{"formula": "Pt-Al compound Pt2Al3", "sg": "#164", "xc": "r2SCAN + Boltzmann transport", "remark": "this method missed its lab check", "EMFP at 295 K, ∥ a (ρλ product / phonon-limited resistivity) [nm]": 28.6, "electron mean free path λ along c at 295 K, from the ρλ product and the phonon-limited resistivity [nm]": 31.2, "current-weighted electron mean free path along the a axis at 295 K [nm]": 30.3, "current-weighted electron mean free path along the c axis at 295 K [nm]": 33.2}
{"formula": "CrB-type ZrSi", "xc": "RPBE + Boltzmann transport", "remark": "the same calculation in r2SCAN missed its lab check", "EMFP at 295 K, ∥ a (ρλ product / phonon-limited resistivity) [nm]": 17.6, "electron mean free path λ along b at 295 K, from the ρλ product and the phonon-limited resistivity [nm]": 16.5, "electron mean free path λ along c at 295 K, from the ρλ product and the phonon-limited resistivity [nm]": 18.5, "current-weighted electron mean free path along the a axis at 295 K [nm]": 19.5, "electron mean free path along [010], weighted by contribution to the current, at 295 K [nm]": 17.5, "current-weighted electron mean free path along the c axis at 295 K [nm]": 19.9}
{"formula": "Os-Al compound Os2Al3", "sg": "#139", "xc": "r2SCAN + spin-orbit coupling + Boltzmann transport", "remark": "the same calculation in r2SCAN missed its lab check", "EMFP at 295 K, ∥ a (ρλ product / phonon-limited resistivity) [nm]": 8.06, "electron mean free path λ along c at 295 K, from the ρλ product and the phonon-limited resistivity [nm]": 7.76, "current-weighted electron mean free path along the a axis at 295 K [nm]": 8.80, "current-weighted electron mean free path along the c axis at 295 K [nm]": 7.71}
{"formula": "B2 NiAl", "sg": "Pm-3m", "xc": "r2SCAN + Boltzmann transport", "remark": "this method missed its lab check", "electron mean free path λ at 295 K, from the ρλ product and the phonon-limited resistivity [nm]": 13.8, "current-weighted electron MFP at 295 K [nm]": 19.7}
{"formula": "LiIr", "sg": "P-6m2", "xc": "r2SCAN + Boltzmann transport", "remark": "this method missed its lab check", "EMFP at 295 K, ∥ a (ρλ product / phonon-limited resistivity) [nm]": 8.38, "electron mean free path λ along c at 295 K, from the ρλ product and the phonon-limited resistivity [nm]": 5.66, "current-weighted electron mean free path along the a axis at 295 K [nm]": 9.13, "current-weighted electron mean free path along the c axis at 295 K [nm]": 8.86}
{"formula": "purple plague (AuAl2)", "sg": "Fm-3m", "xc": "r2SCAN + Boltzmann transport", "remark": "this method missed its lab check", "electron mean free path λ at 295 K, from the ρλ product and the phonon-limited resistivity [nm]": 17.2, "current-weighted electron MFP at 295 K [nm]": 18.7}
{"formula": "hexagonal Laves phase LuOs2", "xc": "RPBE + Boltzmann transport", "remark": "the same calculation in r2SCAN missed its lab check; the mean free path is too short for Boltzmann transport to be reliable", "EMFP at 295 K, ∥ a (ρλ product / phonon-limited resistivity) [nm]": 1.41, "electron mean free path λ along c at 295 K, from the ρλ product and the phonon-limited resistivity [nm]": 1.40, "current-weighted electron mean free path along the a axis at 295 K [nm]": 1.73, "current-weighted electron mean free path along the c axis at 295 K [nm]": 1.60}
{"formula": "tantalum boride (TaB)", "sg": "#63", "xc": "RPBE + Boltzmann transport", "remark": "the same calculation in r2SCAN missed its lab check", "EMFP at 295 K, ∥ a (ρλ product / phonon-limited resistivity) [nm]": 15.6, "electron mean free path λ along b at 295 K, from the ρλ product and the phonon-limited resistivity [nm]": 15.1, "electron mean free path λ along c at 295 K, from the ρλ product and the phonon-limited resistivity [nm]": 15.7, "current-weighted electron mean free path along the a axis at 295 K [nm]": 17.1, "electron mean free path along [010], weighted by contribution to the current, at 295 K [nm]": 16.5, "current-weighted electron mean free path along the c axis at 295 K [nm]": 17.0}
{"formula": "Cu3Au-type HfRh3", "xc": "r2SCAN + Boltzmann transport", "remark": "this method missed its lab check", "electron mean free path λ at 295 K, from the ρλ product and the phonon-limited resistivity [nm]": 6.66, "current-weighted electron MFP at 295 K [nm]": 8.09}
{"formula": "scandium copper silicide (ScCu2Si2)", "sg": "#139", "xc": "r2SCAN + Boltzmann transport", "remark": "this method missed its lab check", "EMFP at 295 K, ∥ a (ρλ product / phonon-limited resistivity) [nm]": 19.7, "electron mean free path λ along c at 295 K, from the ρλ product and the phonon-limited resistivity [nm]": 17.7, "current-weighted electron mean free path along the a axis at 295 K [nm]": 20.9, "current-weighted electron mean free path along the c axis at 295 K [nm]": 17.9}
{"formula": "D022 Al3Ti", "case": "D0₂₂ phase", "xc": "RPBE + Boltzmann transport", "remark": "the same calculation in r2SCAN missed its lab check", "EMFP at 295 K, ∥ a (ρλ product / phonon-limited resistivity) [nm]": 13.7, "electron mean free path λ along c at 295 K, from the ρλ product and the phonon-limited resistivity [nm]": 13.6, "current-weighted electron mean free path along the a axis at 295 K [nm]": 14.7, "current-weighted electron mean free path along the c axis at 295 K [nm]": 14.0}
{"formula": "half-Heusler MgPdSb", "sg": "#216", "xc": "r2SCAN + spin-orbit coupling + Boltzmann transport", "remark": "the same calculation in r2SCAN missed its lab check", "electron mean free path λ at 295 K, from the ρλ product and the phonon-limited resistivity [nm]": 10.8, "current-weighted electron MFP at 295 K [nm]": 11.6}